First-principles data

DFT (r2SCAN) gives a (11-20)-oriented surface of CdAlBiTe [R3m, No. 160] a surface formation energy of 0.35 J m⁻².
r2SCAN+U gives a (10-1)-oriented surface of NiTeO4 [P21/c, No. 14] a surface formation energy of 1.14 J m⁻².
DFT (r2SCAN) gives a (114)-oriented surface of TiMo3 [Immm, No. 71] a surface formation energy of 3.05 J m⁻².
r2SCAN+U predicts that a (0001)-oriented surface of NiGeTeO6 [P312, No. 149] has a surface formation energy of 0.82 J m⁻².
DFT (r2SCAN) predicts that the (0001) surface of BaSrPb6 [P3m1] has a surface formation energy of 0.35 J m⁻².
DFT (r2SCAN) gives a (311)-oriented surface of D03 Fe3Ga a surface formation energy of 1.92 J m⁻².
DFT (r2SCAN) gives the (100) surface of NaCa4B3N6 [Im-3m] a surface formation energy of 1.30 J m⁻².
r2SCAN+U gives a (01-15)-oriented surface of CaNi4O8 [R-3m, No. 166] (remark: may be polar) a surface formation energy of 0.96 J m⁻².
DFT (r2SCAN) gives a (10-17)-oriented surface of Sr3Lu4O9 [R32, No. 155] a surface formation energy of 1.18 J m⁻².
DFT (r2SCAN) gives a (100)-oriented surface of BaPdO3 [Pm-3m, No. 221] a surface formation energy of 0.88 J m⁻².
DFT (r2SCAN) predicts that a (401)-oriented surface of Cu2CdIn2Se5 [C2221, No. 20] has a surface formation energy of 0.43 J m⁻².
DFT (r2SCAN) predicts that a (102)-oriented surface of Fe5SiB2 [I4/mcm, No. 140] has a surface formation energy of 2.35 J m⁻².
DFT (r2SCAN) gives the (110) surface of Zn2SiO4 [I-42d] a surface formation energy of 1.11 J m⁻².
DFT (r2SCAN) gives a (310)-oriented surface of Zr4TiN5 [I4/m, No. 87] a surface formation energy of 1.53 J m⁻².
DFT (r2SCAN) gives the (0001) surface of Y8CN3 [R-3m] a surface formation energy of 0.95 J m⁻².
DFT (r2SCAN) gives a (116)-oriented surface of PrPd2Si2 [I4/mmm, No. 139] a surface formation energy of 1.41 J m⁻².
DFT (r2SCAN) gives a (601)-oriented surface of Fe8Co2Ga [C2/m, No. 12] a surface formation energy of 2.42 J m⁻².
r2SCAN+D4 predicts that a (0001)-oriented surface of YBiTe3 [R3m, No. 160] has a surface formation energy of 0.14 J m⁻².
DFT (r2SCAN) gives a (102)-oriented surface of BaPbF4 [P4/mmm, No. 123] a surface formation energy of 0.35 J m⁻².
r2SCAN+rVV10 predicts that a (001)-oriented surface of GaAlP2 [P-4m2, No. 115] has a surface formation energy of 1.35 J m⁻².
DFT (r2SCAN) gives the (010) surface of wurtzite-derived Mg2SbN3 [Cmc21] a surface formation energy of 1.53 J m⁻².
DFT (r2SCAN) gives the (121) surface of SrMg5Si2 [Immm] a surface formation energy of 0.73 J m⁻².
DFT (r2SCAN) predicts that the (30-31) surface of Mn6GeSi [P-6m2] has a surface formation energy of 1.55 J m⁻².
DFT (r2SCAN) gives the (110) surface of MgBe2Te3 [Cmc21] a surface formation energy of 0.33 J m⁻².